Calculated properties

CoNiB2 (Pmn21) / PBEsol / volume: 8 Å³ per atom
trigonal ordered Hf0.5Zr1.5VN3 (P-3m1, #164) / PBEsol (remark: doubtful) / volume: 11 Å³ per atom